First-principles data

HSEsol predicts that Ti3Pd2Ni2P4 (space group Pm) (on the lattice of Zr3Pd2Ni2P4) has a calculated band gap Eg of 0.0 eV. BEEF-vdW predicts that Ir4Pt6Ni2CuAu3 (space group P1) (at 6 GPa) has a calculated band gap Eg of 0.0 eV.